Simulation summary

At the r2SCAN meta-GGA level, SrEuZn2O2S2 (space group P3m1, No. 156) shows a bulk over shear modulus of 2.23, a longitudinal sound speed of 4.68 km/s, a transverse sound speed of 2.48 km/s, a mean sound speed of 2.77 km/s, a Debye temperature of 310 K and a minimum lattice thermal conductivity of 0.76 W/(m K).